Calculated properties

crystal & system & theory & remark & result \\
\hline
clean MgO(100) surface & one impact of a neutral 15 eV Ar atom, incident along the normal, aimed at a point 0.1 Å from the highest Mg atom, on a line that passes 0.10 Å from Mg at the top and 0.09 Å from O 2.1 Å below the top, slab at 0 K, depths below the host's highest atom, negative above it & r²SCAN molecular dynamics & one trajectory, not a mean & distance from the impinging particle to its closest neighbor after 1.3 fs of simulation time 4.08 Å; distance from the impinging particle to its closest neighbor after 8.9 fs of simulation time 3.43 Å; distance from the impinging particle to its closest neighbor after 16.5 fs of simulation time 2.78 Å; distance from the impinging particle to its closest neighbor after 24.2 fs of simulation time 2.13 Å; distance from the impinging particle to its closest neighbor after 34.6 fs of simulation time 1.63 Å; distance from the impinging particle to its closest neighbor after 75.4 fs of simulation time 2.22 Å \\
bare monoclinic HfO2(-111) & one impact of a neutral 25 eV Ar atom, incident at 75° from the normal, on a line that passes 1.67 Å from Hf 0.9 Å below the top and 1.94 Å from O 0.4 Å below the top, slab at 0 K, depths below the host's highest atom, negative above it & r²SCAN molecular dynamics & one trajectory, not a mean & distance from the impinging particle to its closest neighbor after 1.2 fs of simulation time 3.78 Å; distance from the impinging particle to its closest neighbor after 7.1 fs of simulation time 3.71 Å; distance from the impinging particle to its closest neighbor after 13 fs of simulation time 3.43 Å; distance from the impinging particle to its closest neighbor after 18.9 fs of simulation time 3.10 Å; distance from the impinging particle to its closest neighbor after 24.8 fs of simulation time 2.89 Å; distance from the impinging particle to its closest neighbor after 30.7 fs of simulation time 2.82 Å \\
bare Si(100), with buckled dimers (p(2×2)) & one impact of a neutral 25 eV C atom, incident along the normal, aimed at a point 0.1 Å from the highest Si atom, on a line that passes 0.10 Å from Si at the top and 1.82 Å from Si 1.4 Å below the top, slab at 0 K, depths below the host's highest atom, negative above it & r²SCAN molecular dynamics & one trajectory, not a mean & distance from the impinging particle to its closest neighbor after 0.4 fs of simulation time 3.52 Å; distance from the impinging particle to its closest neighbor after 3.6 fs of simulation time 2.89 Å; distance from the impinging particle to its closest neighbor after 6.6 fs of simulation time 2.25 Å; distance from the impinging particle to its closest neighbor after 9.6 fs of simulation time 1.62 Å; distance from the impinging particle to its closest neighbor after 13.2 fs of simulation time 1.09 Å; distance from the impinging particle to its closest neighbor after 15.1 fs of simulation time 1.24 Å \\
(101) surface of α-cristobalite SiO$_{2}$ with a single-silanol density of 4.9 per nm² & one impact of a neutral 25 eV Ar atom, incident at 90° to the surface plane, undeflected path 0.60 Å from H and 1.31 Å from O, respectively 0.1 Å above and 0.3 Å below the highest host atom, depth positive below that atom, target temperature 0 K & r²SCAN molecular dynamics & one trajectory, not a mean & distance from the impinging particle to its closest neighbor after 33.9 fs of simulation time 2.23 Å; distance from the impinging particle to its closest neighbor after 42.4 fs of simulation time 1.98 Å; distance from the impinging particle to its closest neighbor after 63.4 fs of simulation time 2.17 Å; distance from the impinging particle to its closest neighbor after 94.3 fs of simulation time 2.43 Å; distance from the impinging particle to its closest neighbor after 137.4 fs of simulation time 2.27 Å; distance from the impinging particle to its closest neighbor after 218 fs of simulation time 2.62 Å \\
reconstructed clean β-Si$_{3}$N$_{4}$(0001) & one impact of a neutral 35 eV Ar atom, incidence angle 0° from the normal, aiming point displaced 0.1 Å from the centre of the widest gap between the outermost atoms, closest approach of the incident line 0.24 Å to N 1.7 Å down and 1.54 Å to Si 1.9 Å down from the top, substrate temperature 0 K, depths taken below the uppermost host atom, with negative values above it & r²SCAN molecular dynamics & one trajectory, not a mean & distance from the impinging particle to its closest neighbor after 1 fs of simulation time 3.39 Å; distance from the impinging particle to its closest neighbor after 6 fs of simulation time 2.74 Å; distance from the impinging particle to its closest neighbor after 11.1 fs of simulation time 2.12 Å; distance from the impinging particle to its closest neighbor after 16.6 fs of simulation time 1.65 Å; distance from the impinging particle to its closest neighbor after 17.9 fs of simulation time 1.62 Å; distance from the impinging particle to its closest neighbor after 25.7 fs of simulation time 1.82 Å \\
bare TiN(100) & one impact of a neutral 25 eV F atom, incident along the normal, aimed at a point 0.1 Å from the highest Ti atom, on a line that passes 0.10 Å from Ti 0.2 Å below the top and 0.10 Å from N 2.2 Å below the top, slab at 0 K, depths below the host's highest atom, negative above it & r²SCAN molecular dynamics & one trajectory, not a mean & distance from the impinging particle to its closest neighbor after 0.5 fs of simulation time 3.09 Å; distance from the impinging particle to its closest neighbor after 4.2 fs of simulation time 2.45 Å; distance from the impinging particle to its closest neighbor after 7.9 fs of simulation time 1.81 Å; distance from the impinging particle to its closest neighbor after 12.5 fs of simulation time 1.12 Å; distance from the impinging particle to its closest neighbor after 13.3 fs of simulation time 1.10 Å; distance from the impinging particle to its closest neighbor after 21.5 fs of simulation time 2.30 Å \\
bare amorphous Al2O3 & one impact of a neutral 25 eV Ar atom, incident along the normal, aimed at a point 0.1 Å from the middle of the widest gap between the top atoms, on a line that passes 0.60 Å from O 1.6 Å below the top and 1.78 Å from Al 1.7 Å below the top, slab at 0 K, depths below the host's highest atom, negative above it & r²SCAN molecular dynamics & one trajectory, not a mean; a learned potential made the glass & distance from the impinging particle to its closest neighbor after 1.2 fs of simulation time 3.35 Å; distance from the impinging particle to its closest neighbor after 7.1 fs of simulation time 2.71 Å; distance from the impinging particle to its closest neighbor after 13.1 fs of simulation time 2.11 Å; distance from the impinging particle to its closest neighbor after 19.6 fs of simulation time 1.70 Å; distance from the impinging particle to its closest neighbor after 21.2 fs of simulation time 1.69 Å; distance from the impinging particle to its closest neighbor after 29.7 fs of simulation time 2.11 Å \\
single free-standing layer of hexagonal BN & one impact of a neutral 5 eV O atom, polar angle 0°, aim 0.1 Å from highest B, trajectory clearing a top B by 0.10 Å and a top N by 1.38 Å, T$_{slab}$ = 0 K, depth origin at the host's highest atom, positive downward & r²SCAN molecular dynamics & one trajectory, not a mean & distance from the impinging particle to its closest neighbor after 1.2 fs of simulation time 3.11 Å; distance from the impinging particle to its closest neighbor after 9.2 fs of simulation time 2.48 Å; distance from the impinging particle to its closest neighbor after 17.3 fs of simulation time 1.84 Å; distance from the impinging particle to its closest neighbor after 26.8 fs of simulation time 1.12 Å; distance from the impinging particle to its closest neighbor after 50.7 fs of simulation time 2.35 Å; distance from the impinging particle to its closest neighbor after 70.4 fs of simulation time 3.09 Å \\